Calculated properties

PBEsol predicts that Sn2F3I [Cmcm] (+0.5% uniaxial strain along [100]) has a directional harmonic mean hole mass ⟨1/mh*⟩⁻¹ of 0.573 m_0, a strain energy of 0.085 meV atom⁻¹ and a uniaxial stress (tension positive) of 0.321 GPa.